According to ωB97M-V//ωB97X-D3(BJ), the reaction AsBr3(g) + e⁻ → AsBr2⁺(g) + Br⁻(g) + e⁻ (remark: not checked against measurements) has a reaction threshold energy from thermochemistry at 0 K of 7.62 eV.
According to r2SCAN-D4//ωB97X-D3(BJ), the gas-phase ion-pair formation e⁻ + VOF2 → VOF⁺ + F⁻ + e⁻ (remark: not checked against measurements) has a reaction threshold energy from thermochemistry at 0 K of 11.25 eV.
At the r2SCAN-D4//ωB97X-D3(BJ) level, the gas-phase ion-pair formation e⁻ + Sc(OMe)3 → Sc(OMe)2⁺ + OCH3⁻ + e⁻ (remark: not checked against measurements) shows a reaction threshold energy from thermochemistry at 0 K of 8.89 eV.
At the r2SCAN-D4//ωB97X-D3(BJ) level, the gas-phase dissociative ionization e⁻ + WOCl4(NCMe) → WCl4(NCMe)⁺ + O + 2 e⁻ (NCMe: acetonitrile) (remark: not checked against measurements) shows a reaction threshold energy from thermochemistry at 0 K of 13.21 eV.
According to B2GP-PLYP-D3(BJ)//ωB97X-D3(BJ), the gas-phase dissociative ionization e⁻ + PtMe3(OH) → PtMe3⁺ + OH + 2 e⁻ (remark: not checked against measurements) has a reaction threshold energy from thermochemistry at 0 K of 9.57 eV.
According to B2GP-PLYP-D3(BJ)//ωB97X-D3(BJ), the gas-phase dissociative ionization e⁻ + GaH3(py) → GaH2(py) + H⁺ + 2 e⁻ (py: pyridine) (remark: not checked against measurements) has a reaction threshold energy from thermochemistry at 0 K of 17.04 eV.
According to B2GP-PLYP-D3(BJ)//ωB97X-D3(BJ), the gas-phase dissociative ionization e⁻ + SnOI2 → SnOI + I⁺ + 2 e⁻ (remark: not checked against measurements) has a reaction threshold energy from thermochemistry at 0 K of 12.28 eV.
According to ωB97M-V//ωB97X-D3(BJ), electron-impact cracking of SnFBr3 gas to SnBr3⁺ + F + 2e⁻ (remark: not checked against measurements) has a reaction threshold energy from thermochemistry at 0 K of 12.79 eV.
At the CCSD(T)//ωB97X-D3(BJ) level, electron-impact dissociative attachment of BCl2(AsH3) gas forming BCl(AsH3) and Cl⁻ (remark: not checked against measurements; a ligand is only loosely held, with no true bond) shows a reaction threshold energy from thermochemistry at 0 K of 0.13 eV.
At the B2GP-PLYP-D3(BJ)//ωB97X-D3(BJ) level, the gas-phase dissociative ionization e⁻ + GeF2 → GeF⁺ + F + 2 e⁻ (remark: not checked against measurements) shows a reaction threshold energy from thermochemistry at 0 K of 13.10 eV.
At the B2GP-PLYP-D3(BJ)//ωB97X-D3(BJ) level, the gas-phase dissociative ionization e⁻ + InMe2(nBu) → InMe2 + nBu⁺ (rearranged) + 2 e⁻ (remark: not checked against measurements) shows a reaction threshold energy from thermochemistry at 0 K of 9.56 eV.
At the PBE0-D3(BJ)//ωB97X-D3(BJ) level, dissociative electron attachment to gas-phase WCl5(SH) yielding WCl4(SH)⁻ + Cl (remark: not checked against measurements) shows a reaction threshold energy from thermochemistry at 0 K of -1.28 eV.